DFT results

When trigonal intermetallic Ir2Rh3Ag in P3m1, trigonal ([0001] axis strained uniaxially by -0.75%) is calculated with PET-MAD-S 1.6 (machine-learned potential), the energy relative to the unstrained cell is 0.966 meV/atom and the uniaxial stress, positive in tension is -2.780 GPa. We ran MACE-MPA-0 (machine-learned potential) on Ba2AuN in Cmcm (-2% biaxial strain in the (001) plane) and found that its energy relative to the unstrained cell is 5.015 meV/atom and its mean in-plane stress, positive in tension is -1.448 GPa.